compound  symmetry  theory  remark  computed E<sub>gap</sub> [eV]
Na2TmSbSe4  #10  HSE06  4f levels left out  1.75
MgAgP  #216  HSE06  -  0.74
C<sub>18</sub>H<sub>18</sub>ClFeN  #2  HSE06  -  4.03
Tm(HCO<sub>2</sub>)<sub>3</sub>  #160  HSE06  4f levels left out  5.80
CsKPdH2  I4mm  HSE06  -  1.75
K<sub>2</sub>BePo<sub>2</sub>  #72  r2SCAN+rVV10  -  2.22
TlAsF<sub>6</sub>  #148  HSE06  -  6.25
AgPb<sub>2</sub>TeO<sub>6</sub>  #146  r²SCAN  -  0.00
Fr<sub>2</sub>AgInBr<sub>6</sub>  #225  HSE06  -  1.30
PuMg<sub>2</sub>H<sub>7</sub>  #92  r²SCAN  -  0.29
LuBiTe<sub>3</sub>  #160  HSE06  -  1.42
Fr<sub>5</sub>AgO<sub>2</sub>Se  #123  HSE06  -  1.80
Zr<sub>2</sub>Ta<sub>4</sub>Zn<sub>3</sub>C<sub>3</sub>  #15  r²SCAN  -  0.00
Fr2AuOH  P21/m  HSE06  -  2.74
MgAuF<sub>5</sub>  #2  HSE06  -  4.45
Rb<sub>2</sub>AgF<sub>6</sub>  #139  r²SCAN  -  0.57